Compound  System  Theory  Remark  Standard electrode potential vs SHE [V]
the aqueous half-reaction [CuO(H2O)4]⁺ + H2O + H⁺ + e⁻ ⇌ [Cu(OH)(H2O)5]⁺  -  LC-ωPBE-D3(BJ)/SMD//B3LYP-D4 with no outer waters  the same calculation in ωB97M-V/SMD missed its lab check; the method's mean absolute error on like measurements is 0.44 V  2.29
aqueous half-reaction [CeF2(H2O)6]²⁺ + e⁻ ⇌ [CeF2(H2O)6]⁺  -  ωB97M-V/SMD//B3LYP-D4 with no outer waters and a literature proton hydration energy  this method missed its lab check; the method's mean absolute error on like measurements is 0.49 V  1.61
aqueous half-reaction [Fe(CH3N5)(OH)(H2O)4]²⁺ + e⁻ ⇌ [Fe(CH2N5)(H2O)5]⁺  ligand, in any protonation state: 5-aminotetrazolate  r2SCAN-D4/SMD//B3LYP-D4 with 12 explicit outer waters  the method's mean absolute error on like measurements is 0.30 V  0.22
the aqueous half-reaction [PtCl3(OH)3]²⁻ + 2 H⁺ + 2 e⁻ ⇌ [PtCl3(OH)]²⁻ + 2 H2O  -  PBE0-D3(BJ)/SMD//B3LYP-D4 with 12 explicit outer waters  the method's mean absolute error on like measurements is 0.19 V  1.10
aqueous half-reaction [Fe(NH3)4(H2O)2]³⁺ + e⁻ ⇌ [Fe(NH3)4(H2O)2]²⁺  -  r2SCAN-D4/SMD//B3LYP-D4 with no outer waters and a literature proton hydration energy  the same calculation in ωB97M-V/SMD missed its lab check; the method's mean absolute error on like measurements is 0.26 V; a species may have a lower form  0.71
aqueous half-reaction [Cu(C3H5NO2S)(H2O)3] + e⁻ ⇌ [Cu(C3H5NO2S)(H2O)]⁻ + 2 H2O  ligand, in any protonation state: L-cysteinate  LC-ωPBE-D3(BJ)/SMD//B3LYP-D4 with no outer waters and a literature proton hydration energy  the same calculation in ωB97M-V/SMD missed its lab check; the method's mean absolute error on like measurements is 0.44 V  0.07
aqueous half-reaction [Ir(NH3)(H2O)5]⁴⁺ + e⁻ ⇌ [Ir(NH3)(H2O)5]³⁺  -  r2SCAN-D4/SMD//B3LYP-D4 with no outer waters and a literature proton hydration energy  the same calculation in ωB97M-V/SMD missed its lab check; the method's mean absolute error on like measurements is 0.26 V  2.65
the aqueous half-reaction [Ge(OH)3(H2O)2]⁺ + 2 e⁻ ⇌ [Ge(OH)3]⁻ + 2 H2O  -  LC-ωPBE-D3(BJ)/SMD//B3LYP-D4 with no outer waters and a literature proton hydration energy  the same calculation in ωB97M-V/SMD missed its lab check; the method's mean absolute error on like measurements is 0.44 V  -0.34